Computed values

## CoNiSi in F-43m
WC results
net spin moment: 0.46 μB per atom

## InBAs2 in P-4m2, +3% biaxial strain in the (001) plane
DFT-LDA results
minimum optical phonon frequency ω<sub>min</sub> at the Γ point (imaginary modes negative): 80.18 1/cm